Computed values

- K₄Rb₂Au₄BrCl (#119): HSE06 hybrid DFT (remark: doubtful: it includes the strain energy of another functional's geometry) enthalpy of mixing ΔH_mix from the I4/mmm end members Rb₆Au₄BrCl and K₆Au₄BrCl 0.306 meV/atom